DFT results

At the TASK level, Cd2ZnSSe2 in Cmc21 shows a calculated band gap of 2.45 eV.

At the PET-OMat-S (machine-learned potential) level, trigonal RuRh₄Ni₅ in P3m1, No. 156 (remark: without LO-TO splitting) shows a highest zone-center phonon frequency of 277 cm⁻¹.